Simulation summary

Q: What does r2SCAN give for an O atom (bonded to 2 In and 2 Ga; 3.19 Å from the defect) at an O vacancy (charge +2; the missing O was bonded to 2 In and 2 Zn; nearest metals Zn at 2.3 Å, Zn at 3.1 Å, In at 3.1 Å and In at 3.2 Å) in reduced-density amorphous InGaZnO4 (ρ = 5.24 g cm⁻³) (remark: not checked against measurements; a learned potential made the glass; without the cell's charged background, about 0.2 eV higher per unit of positive charge; with the core hole its sign may differ)?
A: The initial-state O 1s binding-energy shift (relative to its element's mean in the defect-free film) is 1.06 eV and the initial-state O 1s binding-energy shift (relative to the same atom without the defect) is -0.05 eV.

Q: What does DD-PBE0 on r2SCAN+rVV10 geometries give for perovskite SrTiO3 with 1 Zn for Ti and 2 La for Sr in 4 formula units (lowest arrangement found, stress-free, space group P1) (remark: not checked against measurements)?
A: The calculated band gap is 3.34 eV.

Q: What does RPBE//rev-vdW-DF2 give for MoO2(NH)Br* dissociation to MoO2NBr* and H* on the Mo/N termination of β-Mo2N(001) (remark: this method puts whole depositions too far uphill; the program warned about an electronic state)?
A: The reaction energy (each species adsorbed separately) is 0.33 eV.

Q: What does rev-vdW-DF2 on r2SCAN+rVV10 geometries give for the reaction Al-O + HCl → Al-Cl + H-O of one molecule with one Al-O bond in amorphous phase of Al2O3 (at one 1.77 Å bond picked for a low transition state, with the attacked Al bonded to 4 O, and the leaving O to 3 Al at angles of 91° and 138° to the bond) (remark: the same calculation in r2SCAN+rVV10 missed its lab check on reaction energies; a learned potential made the glass; other bonds change too; the search is unsure in glasses with a metal; the molecule falls apart with next to no barrier; the attacked bond doesn't fully break)?
A: The reaction energy (from the free gas and the empty glass, negative if favourable) is -0.01 eV.

Q: What does rev-vdW-DF2 give for SiMe2(NMe2)2 adsorbed on bare Co(0001) (coverage 1.19 per nm², intact)?
A: The shortest bond from adsorbate N to surface Co is 2.29 Å.

Q: What does ωB97X-D3(BJ) give for the transition state of the gas-phase reaction HfCp2Cl2 + Si(O)(OSiH3)2 → Hf(OSi(OSiH3)2(cyclo[CHCHCHCHCH]))CpCl2 (singlet path; second reactant: a molecular model of a silanone, which is an Si=O; surface modeled: silica)?
A: The magnitude of the imaginary frequency is 85 cm-1 and the total Hirshfeld charge on the first reactant's atoms is 0.45 e.

Task: estimate the r2SCAN+rVV10 result for a freestanding (001)-oriented rutile SnO2 (P42/mnm) film 11 cation layers thick (bare) (remark: not checked against measurements).
Answer: surface energy (mean of both faces) 2.35 J/m², energy relative to the bulk rutile (P42/mnm) phase 602.2 meV per cation and magnitude of the difference between its faces' vacuum levels 0.00 eV

Q: What does scalar-relativistic MP2 give for an isolated pair of neutral Y and Re atoms (lowest electronic state found, head-on collision, by centre-of-mass energy) (remark: not checked against measurements; lacks spin-orbit coupling, which matters here; far from CCSD(T), as second order isn't enough)?
A: The distance of closest approach (at 1 eV) is 1.770 Å, the distance of closest approach (at 3 eV) is 1.700 Å and the distance of closest approach (at 10 eV) is 1.568 Å.

Q: What does r2SCAN+rVV10 give for SF6 on beta-Si3N4 (0001) having 6.0 NH2/nm² plus 6.0 NH/nm² (coverage 0.67 per nm², intact)?
A: The shortest nonbonded distance from adsorbate F to surface H is 2.59 Å and the largest change in S-F bond length on adsorption is -0.011 Å.

Task: estimate the ωB97M-V/SMD//B3LYP-D4 result for Si–Ge bond cleavage in SiH2F-GeH3 (a cluster model of SiGe) by HF2⁻ in aqueous solution (3 further explicit waters, etchant at 1 mol/L, associative path) (remark: this method missed its lab check).
Answer: electronic energy of the fourth transition state relative to the separated reactants (2 H transfers) -34.3 kJ/mol and electronic energy of the product complex relative to the separated reactants -160.0 kJ/mol

Task: estimate the ωB97M-V//ωB97X-D3(BJ) result for dissociative electron capture by gaseous ZnHCl to give ZnCl⁻ and atomic hydrogen (remark: not checked against measurements).
Answer: thermochemical threshold energy at 0 K 1.27 eV

Task: estimate the ωB97M-V//ωB97X-D3(BJ) result for H atom loss from gas-phase CH2=CHCN to form CH2CCN (parent molecule: acrylonitrile) (remark: not checked against measurements).
Answer: bond dissociation energy at 0 K 4.49 eV

Q: What does ωB97M-V without VV10//ωB97X-D3(BJ) give for gaseous BClI2 (name: chlorodiiodoborane)?
A: The dipole moment is 0.09 D.

Task: estimate the r2SCAN result for an interstitial H atom adjacent to an Al-on-Hf substitution in monoclinic hafnium oxide (charge 0) (remark: such values missed their lab check).
Answer: initial-state O 1s binding-energy shift from the perfect crystal (one atom 1.3 Å from the defect's centre) 1.25 eV, initial-state O 1s binding-energy shift from the perfect crystal (one atom 1.6 Å from the defect's centre) -0.16 eV, initial-state O 1s binding-energy shift from the perfect crystal (one atom 2.3 Å from the defect's centre, the lower in value of 2 sorts there) -0.27 eV, initial-state O 1s binding-energy shift from the perfect crystal (one atom 2.3 Å from the defect's centre, the higher in value of 2 sorts there) -0.20 eV, initial-state O 1s binding-energy shift from the perfect crystal (one atom 2.7 Å from the defect's centre) -0.26 eV and initial-state O 1s binding-energy shift from the perfect crystal (one atom 2.8 Å from the defect's centre) -0.67 eV

Q: What does PBEsol on r2SCAN geometries give for the model's only Si atom bonded to three O and one Si in the amorphous SiO2 in a stack of W(110)/a-SiO2/W(110) (+1.8 O/nm²) (remark: atoms' shifts narrowly missed their lab check; one small model of the interface; the stack has a lower, rebuilt form; the shift's zero is unsure by a few tenths of an eV; the frozen core made Si's shifts 12% too large in test molecules)?
A: The initial-state Si 2p binding-energy shift (relative to the mean line 3 to 5.5 Å from the metal in the amorphous SiO2) is -0.19 eV.

Q: What does PBE0-D3(BJ)//ωB97X-D3(BJ) give for the vapor-phase elimination of atomic Cl from MoClBr4 to give MoBr4 (remark: not checked against measurements)?
A: The bond dissociation energy at 0 K is 1.84 eV.

Q: What does optB88-vdW//r2SCAN+rVV10 give for the reaction Ru(EtCp)2 → C14H17Ru* + H* (by C-H scission; Ru(EtCp)2 = bis(ethylcyclopentadienyl)ruthenium) at a full inhibitor layer of chlorotrimethylsilane (bound by SiMe3Cl → SiC3H8Cl* + ½ H2; 1.9 per nm²), less one molecule per cell, on clean (0001) surface of ruthenium (1.57 nm² cell) (remark: not checked against measurements; the inhibitors move aside, over an unknown barrier; the reference layer relaxed to a lower form)?
A: The reaction energy (from the separated reactants to the adsorbed products) is -1.21 eV.

Q: What does ωB97M-V/C-PCM//B3LYP-D4 give for the aqueous-phase reaction of the OH⁻ anion with the cyclic silicon nitride cluster Si(OH)2NH(SiH2NH)2 that breaks the Si–N bond of Si(OH)2-NH (3 further explicit waters, etchant at 1 mol/L, associative path) (remark: this method missed its lab check; the change with temperature is unreliable; ωB97M-V's Si-N barriers are far below those from measured etch rates)?
A: The log10 of the Eyring rate per bond in s⁻¹ (80 °C, 1 mol/L of etchant) is 3.7.

Task: estimate the PBE0-D3(BJ)//ωB97X-D3(BJ) result for the ion-pair process e⁻ + TiCl3(NSi2H6)(g) → TiCl3⁻(g) + NSi2H6⁺(g, rearranged) + e⁻ (remark: not checked against measurements).
Answer: thermochemical threshold energy at 0 K 7.49 eV

Q: What does CCSD(T)//PBE0-D3(BJ) give for the gas-phase reaction ZrCl4(C2H4) → ZrCl4 + C2H4 (remark: not checked against measurements)?
A: The bond dissociation enthalpy at 298 K is 18.1 kJ/mol.

Q: What does ωB97X-D3(BJ) give for the activated complex of the gas-phase reaction in which SiH4 silylates TaCl5 to yield Ta(SiH3)Cl4 and HCl (singlet path)?
A: The magnitude of the imaginary frequency is 243 cm-1 and the total Hirshfeld charge on the first reactant's atoms is -0.01 e.

Q: What does PBE0-D3(BJ) give for the gas-phase reaction Ir(thd)(C2H4)2 → Ir(thd)(C2H4) + C2H4 (thd: 2,2,6,6-tetramethyl-3,5-heptanedionato) (remark: not checked against measurements)?
A: The bond dissociation enthalpy at 298 K is 238.8 kJ/mol and the reaction entropy at 298 K and 1 bar is 187 J/(mol K).

Q: What does r2SCAN-D4//PBE0-D3(BJ) give for the gas-phase reaction Rh(acnac)3 + NH3 → Rh(NH2)(acnac)2 + Hacnac (acnac: 4-methylamino-3-penten-2-onato) (remark: not checked against measurements)?
A: The reaction enthalpy at 298 K is 153.7 kJ/mol.

Q: What does CCSD(T)//ωB97X-D3(BJ) give for the insertion channel of the gas-phase SiF2 + SiCl4 reaction leading to SiCl3SiClF2?
A: The reaction enthalpy at 298 K is -131.6 kJ/mol.